When the reaction O-[C8H11O2Si]* + Hf(NMe2)4 → O-Hf(NMe2)3* + [C8H11O2Si]NMe2 (Hf(NMe2)4 = tetrakis(dimethylamido)hafnium) at a full inhibitor layer of trimethoxy(phenyl)silane (bound by SiPh(OMe)3 + H* → SiC8H11O2* + CH4O; 2.1 per nm²) on amorphous SiO2 with 4.1 OH/nm² (1.45 nm² surface unit cell) is calculated with r2SCAN+rVV10 (remark: one patch of a glass that a learned potential made; the slab has a lower form), the reacting Si-N distance at the transition state is 1.79 Å, the reacting Hf-O distance at the transition state is 2.87 Å, the reacting Si-O distance at the transition state is 2.27 Å and the reacting Hf-N distance at the transition state is 2.49 Å.
We ran r2SCAN+rVV10 on the reaction O-[C3H9Si]* + Hf(NMe2)4 → O-Hf(NMe2)3* + [C3H9Si]NMe2 (Hf(NMe2)4 = tetrakis(dimethylamido)hafnium) at a full inhibitor layer of (dimethylamino)trimethylsilane (bound by SiMe3(NMe2) + H* → SiC3H9* + C2H7N; 2.7 per nm²), less one molecule per cell, on amorphous Al2O3 with 7.2 OH/nm² (1.11 nm² surface unit cell) (remark: one patch of a glass that a learned potential made; the slab has a lower form) and found that its reacting Si-N distance at the transition state is 1.91 Å, its reacting Hf-O distance at the transition state is 2.14 Å, its reacting Si-O distance at the transition state is 2.06 Å and its reacting Hf-N distance at the transition state is 2.26 Å.
When the reaction O-[C3H7Cl2Si]* + Hf(NMe2)4 → O-Hf(NMe2)3* + [C3H7Cl2Si]NMe2* (Hf(NMe2)4 = tetrakis(dimethylamido)hafnium) at a full inhibitor layer of trichloro(propyl)silane (bound by Si(nPr)Cl3 + H* → SiC3H7Cl2* + HCl; 2.5 per nm²) on amorphous HfO2 with 6.7 OH per nm² (1.19 nm² cell) is calculated with r2SCAN+rVV10 (remark: one patch of a glass that a learned potential made), the reacting Si-N distance at the transition state is 1.83 Å, the reacting Hf-O distance at the transition state is 2.12 Å, the reacting Si-O distance at the transition state is 2.52 Å and the reacting Hf-N distance at the transition state is 2.37 Å.